Iron on the gallium site (site 2 of 3) in InGa$_3$Se$_4$ (P3m1) (1/12 substitution) was studied in PBE+D3(BJ), where its substitution energy equals 1.80 eV.

Within SevenNet-0 (machine-learned potential), GeCSi$_6$O$_{16}$ (P$\bar{4}$) is found to have an incompressibility of 32 GPa.

Within rev-vdW-DF2, neutral hydrogen at an interstitial site in 3R graphite (C) (biaxial ε$_∥$ = -0.75% on (0001), 32 atoms/cell) is found to have a maximum host-atom displacement of 0.295 Å.

Within optB88-vdW, a neutral Ti vacancy in TiPdSi2 (Pmc21) (32-atom cell, from the pure elements) (remark: doubtful: it includes the strain energy of another functional's geometry) is found to have a formation energy E$_f$ of 1.30 eV.

Experimentally, bulk KF (Fm-3m) has a band gap of 10.8 eV. B1 KF(110) surface (7.5 Å thick film) was studied in HSE06@PBE, where its computed direct band gap equals 6.664 eV.

Within GGA-PBE, V$_2$CSi(11$\bar{2}$0) surface (R$\bar{3}$m) (7.2 Å thick film) (remark: doubtful: it includes the strain energy of another functional's geometry) is found to have a surface energy per unit area of 2.36 J m⁻².

Within WC, CsCl-type YCu(110) surface (14.7 Å thick film) is found to have a density of states within about 0.2 eV of the Fermi energy of 0.760 states/eV per atom.

Within GGA-PBEsol, Sn$_3$PbGe$_4$Si$_4$ (P1) is found to have a mean atomic volume of 25.6 Å^3/atom.

SnGeO$_4$(010) surface (P2$_1$/c) (9.8 Å thick film) was studied in GGA-PBE (remark: doubtful: it includes the strain energy of another functional's geometry), where its surface energy per unit area equals 1.11 J m⁻².

Within PET-MAD-S 1.6+D3(BJ) (machine-learned potential), Ga$_3$P$_2$As(010) surface (Imm2) (11.7 Å thick film) is found to have a surface energy per unit area of 1.03 J m⁻².

Within GGA-PBEsol, the (11-20) surface of Cu2TeSe (P-6m2) (8.1 Å film) (remark: doubtful: it includes the strain energy of another functional's geometry) is found to have a surface energy per unit area of 0.69 J m⁻².

Within PET-OMat-S (machine-learned potential), ThIrCd (P$\bar{6}$2m) is found to have a mean atomic volume of 22.7 Å^3/atom.

LaB$_5$P(110) surface (P4mm) (11.9 Å thick film) was studied in PET-OMat-S (machine-learned potential) (remark: doubtful: the cells may differ in a second way, such as a distortion that only some of them made, so their differences needn't come from the stated change), where its surface energy per unit area equals 1.23 J m⁻².

Within GGA-PBEsol, Al5BN6 (R3) is found to have a computed widest gap in the density of states around E$_F$ of 4.297 eV and a computed HOMO-LUMO gap of 4.297 eV.

InAlAsSb(11$\bar{2}$0) surface (P3m1) (6.5 Å thick film) was studied in GGA-PBEsol, where its surface energy per unit area equals 0.55 J m⁻².

Within PET-OMat-S (machine-learned potential), Ta2VC3 (P-3m1) is found to have an incompressibility of 298 GPa.